DFT results

compound	system	method	remark	⁷⁵As NQCC [MHz]	net unpaired spin inside the atomic Voronoi polyhedron [electrons]
zinc blende GaAs	Ga-site vacancy next to a substitutional Si impurity at the Ga site, charge 0, spin 1, about C1 symmetry, nucleus: As with 3 Ga at 2.44 to 2.46 Å, 3.91 Å from the atom with the most spin	PBEsol on HSE06 geometries	the ground state is unsure	24.9	0.321